N on O's site in amorphous InGaZnO4 (cooled at 270 K/ps), at an O site originally bonded to Ga at 1.88 Å, In at 2.08 Å, Zn at 2.28 Å, In at 2.36 Å
functional: HSE06
remark: a learned potential made the glass; not checked against measurements, and a related check on crystals missed; the RPA puts such levels lower in energy; one site in one model; includes a lasting rearrangement of the glass
transition level below conduction band (+1/-1): 1.19 eV